Calculated properties

h-BN in P63/mmc, vacancy of N, at the measured lattice, charge 0, spin 1/2, about Cs symmetry, nucleus: B with 2 N at 1.46 to 1.48 Å, 2.42 Å from the atom with the most spin, mean of 2 alike / r2SCAN on HSE06 geometries (remark: in a test radical the isotropic part was over 25% off the all-electron value) / ¹¹B isotropic HFCC: 57.6 MHz / ¹¹B anisotropic hyperfine constant b (A∥ = a + 2b): 12.4 MHz
beta-Si3N4 in P63/m, B on Si's site next to P on Si's site, charge -1, spin 1/2, about C1 symmetry, nucleus: B with 4 N at 1.59 to 1.61 Å, part of the defect, 3.04 Å from the atom with the most spin / r2SCAN on HSE06 geometries (remark: this charge is never the stable one; in a test radical the isotropic part was over 25% off the all-electron value) / ¹¹B isotropic HFCC: 74.9 MHz / ¹¹B anisotropic hyperfine constant b (A∥ = a + 2b): 6.25 MHz
4H-silicon carbide, pair made of B at the C position and interstitial O (B<sub>C</sub>–O<sub>i</sub>), 4H polytype, charge +2, spin 1/2, on the quasi-cubic site of C, about Cs symmetry, nucleus: B with 1 O at 1.32 Å and 2 Si at 1.96 Å, part of the defect and with the most spin / DFT-HSE06 (remark: in a test radical the isotropic part was over 25% off the all-electron value) / ¹¹B isotropic HFCC: -20.4 MHz / ¹¹B anisotropic hyperfine constant b (A∥ = a + 2b): 27.1 MHz
silicon, pair made of a substitutional B impurity and a substitutional Ga impurity (B<sub>Si</sub>–Ga<sub>Si</sub>), charge -1, spin 1/2, about C3v symmetry, nucleus: B with 3 Si at 2.05 Å and 1 Ga at 2.32 Å, part of the defect and with the most spin / DFT-HSE06 (remark: probably depends on the cell's size; in a test radical the isotropic part was over 25% off the all-electron value) / ¹¹B isotropic HFCC: 17.9 MHz / ¹¹B anisotropic hyperfine constant b (A∥ = a + 2b): 14.3 MHz